First-principles data

Cu2ZnSnTe2Se2 (C2) by r²SCAN -> e-ph coupling parameter for 0.1 doped holes per atom using the r²SCAN functional 0.22, r2SCAN ωln for hole doping of 0.1 per atom 9.8 meV, anisotropic Tc at a doping of 0.1 holes per atom (r2SCAN) 0.0 K, r2SCAN superconducting transition temperature at a doping of 0.1 holes per atom 0.0 K
Cu2CdGeTe2S2 (C2) by r²SCAN -> e-ph coupling parameter for 0.1 doped holes per atom using the r²SCAN functional 0.29, r2SCAN ωln for hole doping of 0.1 per atom 11.1 meV, anisotropic Tc at a doping of 0.1 holes per atom (r2SCAN) 0.0 K, r2SCAN superconducting transition temperature at a doping of 0.1 holes per atom 0.0 K
MgHg3Te4 (P-43m) by r²SCAN -> e-ph coupling parameter for 0.1 doped holes per atom using the r²SCAN functional 0.30, r2SCAN ωln for hole doping of 0.1 per atom 4.9 meV, anisotropic Tc at a doping of 0.1 holes per atom (r2SCAN) 0.0 K, r2SCAN superconducting transition temperature at a doping of 0.1 holes per atom 0.0 K
Cu2BeGeTe4 (I-4) by r²SCAN -> e-ph coupling parameter for 0.1 doped holes per atom using the r²SCAN functional 0.27, r2SCAN ωln for hole doping of 0.1 per atom 11.5 meV, anisotropic Tc at a doping of 0.1 holes per atom (r2SCAN) 0.0 K, r2SCAN superconducting transition temperature at a doping of 0.1 holes per atom 0.0 K